{"compound": "Al2Pd", "space_group": "Fm-3m", "system": "aluminum 2p core state, reference: aluminium, in space group 225", "method": "DFT-r2SCAN", "Fermi-referenced EB [eV]": 72.38, "binding energy shift ΔEB [eV]": -0.32, "core-level shift excluding final-state screening [eV]": -0.39, "final-state contribution to the core-level shift [eV]": 0.07}
{"compound": "IrRbCs2Cl6", "space_group": "Fm-3m", "method": "r²SCAN+rVV10", "Cs root mean square displacement (1D RMSD) at 0 K [angstrom]": 0.057, "Rb root mean square displacement (1D RMSD) at 0 K [angstrom]": 0.048, "Ir root mean square displacement (1D RMSD) at 0 K [angstrom]": 0.035, "Cl root mean square displacement (1D RMSD) at 0 K [angstrom]": 0.076}